- MoSe$_2$/InSe heterobilayer: HSE06 with r2SCAN's spin-orbit shift theoretical E$_g$(InSe) 2.39 eV, theoretical E$_g$(MoSe$_2$) 1.79 eV
- SnSe2 on GeS: HSE06 with r2SCAN's spin-orbit shift theoretical E$_g$(GeS) 2.38 eV, theoretical E$_g$(SnSe$_2$) 1.45 eV